First-principles data

crystal	space group	system	theory	remark	result
H⁻ production by DEA to gas-phase Ta(O)H₂ with Ta(O)H as the neutral fragment	-	-	B2GP-PLYP-D3(BJ)//ωB97X-D3(BJ)	not checked against measurements; a ground state's spin is unsure	thermochemical onset at 0 K 2.74 eV
oxidative addition PtCl₂(CO)(g) + CH₃CH₂I(g) → Pt(C₂H₅)Cl₂I(CO)(g)	-	-	transition-state theory with Eckart tunneling on ωB97M-V//ωB97X-D3(BJ)	this method missed its lab check on rates; may be far slower at low pressure; the pair may be trapped as a complex; backside and radical paths weren't searched	log10 per-collision reaction probability (HPL, 100 °C) -6.5; log10 per-collision reaction probability (HPL, 200 °C) -6.3; log10 per-collision reaction probability (HPL, 300 °C) -6.2; log10 per-collision reaction probability (HPL, 400 °C) -6.0
4H-SiC	-	H-Ti pair (Hᵢ–Ti_Si), 4H polytype, charge +1, Cs symmetry, local vibrational mode: the 2nd highest of 2, in a phonon gap	HSE06 at r2SCAN's lattice	its lab check passed, but had no case like this	harmonic vibrational frequency 730 cm-1
orthorhombic PtSi	#62	native Pt interstitial	PBEsol + dilute-defect thermodynamics	not checked against measurements; the crystal distorts easily, so it may depend on the cell; may depend on the cell's size	effective E_f of the defect in stoichiometric material at low T 2.87 eV
(Mg, Ge)-codoped w-AlN with Mg on 8.33% and Ge on 8.33% of cation sites	-	stress-free, one quasi-random Al40Mg4Ge4N48 cell, single domain	r2SCAN	the same calculation in r2SCAN+rVV10 missed its lab check	piezoelectric strain coefficient d33 5.1 pm/V; piezoelectric strain coefficient d31 -2.1 pm/V; piezoelectric strain coefficient d15 -2.7 pm/V; d33,f of a substrate-clamped film along the c axis 3.93 pm/V
cubic Ir	#225	unsupported 0.67-nm-thick nanosheet with (111) faces, made, 3 atomic layers, with 7.8 Cl atoms/nm² adsorbed in an ordered layer on the top face, 300 K, current along [10-1], by projection on atomic spheres	r2SCAN	the adsorbed atoms are so close that they probably repel and overlap	G_ads/G_total (ballistic, adsorbed Cl) 3.0 %; proportion of the total ballistic conductance G_bal in atomic plane 1, counting from the top 30.9 %; proportion of the total ballistic conductance G_bal in atomic plane 2, counting from the top 31.1 %; proportion of the total ballistic conductance G_bal in atomic plane 3, counting from the top 35.0 %
In₂O₃ with an amorphous structure	-	O atom (neighbours In at 2.14 Å (which has 5 O), In at 2.14 Å (5 O), In at 2.15 Å (5 O), In at 2.23 Å (5 O)), defect-free, quenched sample 4, 1 eV broadening, energy scale calibrated to ZnO's measured peak	r2SCAN with half a core hole	such values missed their lab check; a learned potential made the glass	E_onset (O K-edge, σ = 0.25 Mb) 531.31 eV; O K-edge XAS intensity-weighted average energy (IWAE, 528–548 eV) 538.71 eV; O K-edge XAS peak position (1st of 2 peaks) 533.2 eV; photon energy of O K-edge absorption peak 2 of 2 538.7 eV
clean Ru(0001)	-	(cyclopentadienyl)tris(dimethylamido)hafnium adsorbed on a full inhibitor layer of trimethoxy(propyl)silane (bound by Si(nPr)(OMe)3 → SiC6H15O3* + ½ H2; 1.9 per nm²), 1.57 nm² cell, gas at 10 Pa	transition-state theory on rev-vdW-DF2//r2SCAN+rVV10	not checked against measurements; with estimated vibrations	log10 of the equilibrium site occupancy (fraction of sites) by the intact molecule at 250 °C, neglecting reactions -9.8
gas-phase dissociative electron attachment e⁻ + MoO2Cl(OMe) → MoO2(OMe)⁻ + Cl	-	-	r2SCAN-D4//ωB97X-D3(BJ)	not checked against measurements	thermochemical onset at 0 K 2.89 eV
amorphous SiO₂ with 4.1×10¹⁴ OH/cm²	-	reaction O-[C4H12NSi]* + RuCp2 → O-Ru(C5H5)* + [C4H12NSi]C5H5 (RuCp2 = bis(cyclopentadienyl)ruthenium) at a full inhibitor layer of bis(dimethylamino)dimethylsilane (bound by SiMe2(NMe2)2 + H* → SiC4H12N* + C2H7N; 2.1 per nm²), less one molecule per cell,, 1.45 nm² cell	HSE06-D3(BJ)//r2SCAN+rVV10	not checked against measurements; a higher saddle may lie on the way; from a constrained structure, not a true saddle; one patch of a glass that a learned potential made; the reference layer relaxed to a lower form; the slab has a lower form	ETS relative to the separated reactants 3.22 eV; Ea from the adsorbed state 4.03 eV
Mo(NtBu)2(NMe2)2 adsorbed on TiN(111), with a full layer of O in the places of the next N	-	coverage 0.68 per nm², intact	r2SCAN+rVV10	not checked against measurements; an idealized termination; a bond of the surface opens	adsorption energy (negative if bound) -1.98 eV
wurtzite Al0.75Sc0.25N with La on 16.7% of the cation sites	-	(0001) film at +1% biaxial strain, one quasi-random Al28Sc12La8N48 cell, single domain	LDA	the same calculation in r2SCAN+rVV10 missed its lab check	effective thin-film piezoelectric coefficient d33,f (substrate-clamped, along the surface normal) 13.91 pm/V
gas-phase dissociative electron attachment e⁻ + SnMe2I → SnMe2 + I⁻	-	-	r2SCAN-D4//ωB97X-D3(BJ)	not checked against measurements	thermochemical onset at 0 K -0.98 eV
GaN with dual cation substitution by Zn (25%) and Hf (25%) in the layered-hexagonal (h-BN-type) phase, layers held planar	-	stress-free, one quasi-random Ga24Zn12Hf12N48 cell	HSE06 on r2SCAN+rVV10 geometries	not checked against measurements	VBM relative to wurtzite, aligned at the anions 0.40 eV; LUMO level relative to the wurtzite phase's LUMO, aligned at the anions 0.04 eV
otherwise clean germanium(001)-2×1, strained by +1.5% in-plane	-	reaction SiH2* → SiH* + H* (decomposition of an adsorbed fragment; the group's H moves to a surface Ge atom that is two bonds from its site) bridging the two atoms of one dimer (Ge and Ge), 2.64 nm² cell	transition-state theory on HSE06-D3(BJ)//r2SCAN+rVV10	r2SCAN+rVV10 missed its lab check on barriers	log10[k(300 °C)/s⁻¹] 0.4; log10[k(400 °C)/s⁻¹] 2.3; log10[k(500 °C)/s⁻¹] 3.7
non-crystalline In–Ga–Zn oxide with [In]:[Ga]:[Zn] = 3:1:1	-	O atom (of a hydroxyl; neighbours Zn at 2.01 Å (which has 4 O), In at 2.13 Å (6 O), In at 2.63 Å (5 O); H at 0.973 Å; 0.97 Å from the defect) at interstitial H (charge -1; as a hydroxyl; nearest metals In at 2.5 Å, Zn at 2.7 Å, In at 2.7 Å, In at 2.8 Å and In at 3.1 Å)	r2SCAN	such values missed their lab check; a learned potential made the glass; it may ionize in a larger cell; metals trap two of the electrons, and in HSE06 such forms are almost never as stable as charge +1; includes a lasting rearrangement of the glass	C_Q(¹⁷O) -6.60 MHz; η (EFG) 0.76
SrF2(111)	-	reaction Sr(py)* + 2 F* → Sr vacancy + SrF2(py)(g) (py = pyridine) at a top Sr atom (originally bonded to 7 F), 1.29 nm² cell	rev-vdW-DF2//r2SCAN+rVV10	not checked against measurements	desorption energy (E_des) of the etch product 5.86 eV
perovskite CaTiO3 with 1 Al for Ti and 1 Ta for Ti in 8 formula units	-	lowest arrangement found, stress-free, space group P-1	HSE06 on r2SCAN+rVV10 geometries	not checked against measurements	calculated band gap 3.87 eV
α-Al₂O₃	#167	oxygen divacancy (V_O–V_O), charge -1, spin 1/2, about Ci symmetry, nucleus: O with 4 Al at 1.84 to 1.97 Å, 3.04 Å from the atom with the most spin, mean of 2 alike	r2SCAN on HSE06 geometries	-	e²qQ/h for ¹⁷O 2.03 MHz; spin-up minus spin-down electron count in the atom's Voronoi cell 0.014 electrons
an O vacancy in amorphous In-Ga oxide (In:Ga = 1:2)	-	180-atom sample no. 4, Fermi level at the conduction band minimum, against ½O2	HSE06 (relaxed in HSE06)	a learned potential made the glass; not checked against measurements; corrected for the glass's own relaxation	formation energy of the most favorable site in the +2 charge state 2.50 eV
CF4 adsorbed on bare rutile SnO2(110)	-	coverage 0.78 per nm², intact	r2SCAN+rVV10	not checked against measurements; depends on the slab's thickness	adsorption energy (negative if bound) -0.47 eV
clean Mo(110)	-	C atom (in C10H24MoN3; bonded to N and 3 C; one of 2 alike) of reacted Mo(NtBu)2(NMe2)2 (split into C10H24MoN3 (on Mo) and C2H6N (on Mo)), coverage 0.65 per nm²	RPBE ΔSCF on r2SCAN+rVV10 geometries	not checked against measurements; other products may be lower	core-level C 1s binding-energy shift (relative to C bonded to N and 3 C in gaseous Mo(NtBu)2(NMe2)2, after adding the adsorbate-free surface's work function) -0.31 eV
reaction Zr(Cp)* → Zr(cyclo[CCHCHCHCH])* + H* on Si-terminated ZrSi2(021) (axes c < a < b)	-	-	RPBE//rev-vdW-DF2	-	activation energy (Ea) relative to the adsorbed reactant state 2.05 eV
a 4-atom Co cluster on bare Si(100), with buckled dimers (p(2×2))	-	unreacted with the surface	r2SCAN+rVV10	this method missed its lab check; an atom lies within the surface; may include a change of the surface itself; rests on an intact structure that is metastable against reacting with the surface; its magnetic state differs between methods; the flat form isn't level	energy of the heaped or upright form less the flat-lying form 1.00 eV
gas-phase reaction TiCl(OiPr)3 → Ti(OiPr)3 + Cl	-	-	a collision-limit estimate on ωB97M-V//PBE0-D3(BJ)	not checked against measurements	log₁₀ of the upper-bound high-pressure-limit rate coefficient in s⁻¹ at 200 °C -27.6; log₁₀ of the upper-bound high-pressure-limit rate coefficient in s⁻¹ at 300 °C -19.6; log₁₀ of the upper-bound high-pressure-limit rate coefficient in s⁻¹ at 400 °C -14.0
polar orthorhombic (Pca21) HfO2	-	(011) film at +2% biaxial strain, uniform polarization reversal through the tetragonal structure	PBEsol	not checked against measurements; the tetragonal structure is distorted	switching barrier Eb 73.9 meV per formula unit; Ps along c (ΔP/2) 48.9 μC/cm²
gaseous Al(O2CH)3	-	name: tris(formato)aluminium	ωB97M-V//ωB97X-D3(BJ)	not checked against measurements	first vertical ionization energy 11.86 eV; ionization energy (adiabatic, cation rearranged) 10.38 eV
the gas-phase reaction Pb(OEt)2 → Pb(OEt) + OEt	-	-	r2SCAN-D4//PBE0-D3(BJ)	not checked against measurements	DH_298 (bond dissociation enthalpy) 258.6 kJ mol⁻¹
wurtzite GaN	#186	H-Al pair (Hᵢ–Al_Ga), charge -1, Cs symmetry, local vibrational mode: the 2nd highest of 6	r2SCAN	-	change in harmonic wavenumber upon deuteration at the defect's H site -410.8 cm-1; harmonic isotopic frequency ratio ω_H/ωD (D substituted for the H atom of the defect) 1.382
amorphous Si₃N₄, surface groups: 4.3 NH₂/nm² + 4.3 NH/nm²	-	reaction [C5H7O2]* + Hf(NO3)4 → NO3* + [C5H7O2]Hf(NO3)3 at a full inhibitor layer of acetylacetone (enol) (bound by Hacac + NH2* → C5H7O2* + NH3; 3.4 per nm²), 1.16 nm² cell	HSE06-D3(BJ)//r2SCAN+rVV10	not checked against measurements; a higher saddle may lie on the way; from a constrained structure, not a true saddle; its edge-sharing tetrahedra may be unusually reactive; one patch of a glass that a learned potential made; the slab has a lower form	ETS relative to the separated reactants 3.40 eV; Ea from the adsorbed state 4.90 eV
gas-phase dissociative ionization e⁻ + BMe2F → BMe2⁺ + F + 2 e⁻	-	-	CCSD(T)//ωB97X-D3(BJ)	not checked against measurements	thermochemical onset at 0 K 13.38 eV
the gas-phase dissociative ionization e⁻ + CH2F → CH2⁺ + F + 2 e⁻	-	-	CCSD(T)//ωB97X-D3(BJ)	not checked against measurements	thermochemical onset at 0 K 15.42 eV